Task: estimate the DFT (PBEsol) result for orthorhombic ordered W₀.₇₅Mo₀.₂₅O₃ [Pmm2, No. 25].
Answer: maximum first-shell bond length around oxygen 1.896 angstrom

Q: What does MACE-MPA-0 (machine-learned potential) give for rhombohedral CHf₅O₄ [R3̄m, No. 166]?
A: The G_H is 87.33 GPa, the Young's modulus (Voigt–Reuss–Hill average) is 234.9 GPa, the elastic stiffness coefficient c11 is 390.7 GPa, the elastic stiffness coefficient c12 is 205.1 GPa, the elastic stiffness coefficient c13 is 194.6 GPa and the elastic stiffness coefficient c33 is 317.0 GPa.

Task: estimate the DFT (PBE) result for hexagonal Ga₂Ti [P6/mmm, No. 191].
Answer: net spin moment 0.15 μB per atom

Q: What does MACE-MPA-0 (machine-learned potential) give for rhombohedral GeSi₆ [R3m, No. 160] (biaxially strained by -1% in the (0001) plane)?
A: The cell volume per atom is 20.5 Å^3/atom.

Q: What does DFT (PBEsol) give for orthorhombic N₂OTi₂ [Imm2, No. 44] (in the unit cell of Ge₂N₂O) (remark: doubtful)?
A: The mean nearest-neighbour distance is 1.826 angstrom.

Task: estimate the DFT (LDA) result for orthorhombic As₂Ga₃InN₂ [Amm2, No. 38].
Answer: theoretical band-gap energy 0.00 eV

Q: What does DFT (PBEsol) give for CaHfS3 [P3m1]?
A: The effective mass of electrons is 0.84 m_0.

Q: What does GLLB-SC give for tetragonal IMgS₂Sc [I4̄m2, No. 119] (biaxially strained by +0.75% in the (001) plane)?
A: The theoretical band-gap energy is 4.02 eV.

Task: estimate the DFT (PBEsol) result for rhombohedral In₃O₆Sc [R3, No. 146] (ε_[0001] = -1%, uniaxial).
Answer: avg. transverse strain ε_T 0.262 %

Task: estimate the PET-OMat-S (machine-learned potential) result for wurtzite ZnSe [P63mc] (remark: doubtful: it includes the strain energy of another functional's geometry).
Answer: formation energy per atom -0.70 eV/atom
When ZnSe (α, F-43m) is measured, the formation enthalpy is -157.8 kJ/mol (298.15 K, second-law evaluation, uncertainty 13, torsion-effusion vapour pressure).

Task: estimate the PW91 result for hexagonal AlC₄SiZr₆ [P6̄m2, No. 187] (remark: doubtful: it includes the strain energy of another functional's geometry).
Answer: formation energy per atom -0.89 eV/atom

Q: What does DFT (PBEsol) give for SrSnHf2O6 [P4/mmm] (remark: doubtful)?
A: The effective mass of electrons is 0.47 m_0.